Computed values

| Formula | Space group | Case | Functional | Fractional contribution of the wave-like channel to κ_ph at room temperature from the BTE using a machine-learning potential (MLP) [%] | 4-phonon scattering normalised by total scattering for heat-transporting modes at room temperature (phonon Boltzmann equation, MLFF) [%] | Thermal-conductivity-weighted median phonon mean free path at room temperature from the BTE with a machine-learning interatomic potential [nm] |
|---|---|---|---|---|---|---|
| hexagonal KZnAs | P6₃/mmc | temperature: 300 | Boltzmann equation in PET-MAD, on a structure that the potential relaxed and DFT didn't | 2 | 16 | 21.0 |